Calculated properties

tetragonal CoPt (100)/monoclinic Ga2Se3 (010) was studied in r2SCAN+rVV10 (remark: this method failed a lab check: work of separation), where its work per unit area to separate the interface into two free surfaces equals 1.98 J m⁻². Within r2SCAN+rVV10, tetragonal Sn (110)/1T-PtTe2 (0001) is found to have a work per unit area to separate the interface into two free surfaces of 0.576 J m⁻², a shortest interfacial contact distance of 3.06 Å and a V_CPD of 0.0283 eV. Within r2SCAN+rVV10 with HSE06 band edges, the NbC (100)/ML MoSe2 junction (remark: this method failed a lab check: a barrier's change between two contacts, against spectra) is found to have a Φ_Bn of 0.307 eV and a Φ_Bp of 1.50 eV. I4/mcm CuAl2(101) on I4/mmm K2HgO2(001) was studied in r2SCAN+rVV10, where its shortest interfacial contact distance equals 3.29 Å and its interface dipole equals 1.66 eV. Within r2SCAN+rVV10, bcc Nb (110)/α-SrTa2O6 (100) is found to have a shortest interfacial contact distance of 2.06 Å and an interface dipole of 1.41 eV. orthorhombic GdAlO3 (001)/cubic Rb3AuO (110) was studied in r2SCAN+rVV10, where its work per unit area to separate the interface into two free surfaces equals 0.987 J m⁻², its shortest interfacial contact distance equals 2.14 Å and its interface dipole equals 4.08 eV. a fcc Al (111)/rhombohedral Cs2O (0001) stack was studied in r2SCAN+rVV10 with HSE06 band edges (remark: this method failed a lab check: a barrier's change between two metals on one substrate), where its Φ_Bn equals 1.65 eV and its Φ_Bp equals 0.616 eV. a fcc Cu (100)/rhombohedral ZnTiO3 (10-14) stack, fit 2 was studied in r2SCAN+rVV10 with HSE06 band edges (remark: this method failed a lab check: a barrier's change between two metals on one substrate), where its Φ_Bn equals 1.49 eV and its Φ_Bp equals 3.27 eV. Within r2SCAN+rVV10 with HSE06 band edges, the tetragonal BaHfN2 (001)/cubic KMgF3 (110) interface, fit 3 is found to have a valence band offset ΔE_v (positive if lower in KMgF3) of 7.63 eV and a conduction band offset ΔE_c (positive if lower in KMgF3) of -0.0302 eV. YOBr on In2Se3-oct was studied in r2SCAN+rVV10 with HSE06 band edges, where its conduction band offset ΔE_c (positive if lower in In2Se3-oct) equals 3.24 eV. Within r2SCAN+rVV10, rhombohedral InF3 (01-12)/rhombohedral RbErS2 (10-14) is found to have a work per unit area to separate the interface into two free surfaces of 0.764 J m⁻², a shortest interfacial contact distance of 2.16 Å and an interface dipole of -0.0421 eV. GaS on arsenene was studied in r2SCAN+rVV10 with HSE06 band edges, where its conduction band offset ΔE_c (positive if lower in arsenene) equals 0.00797 eV.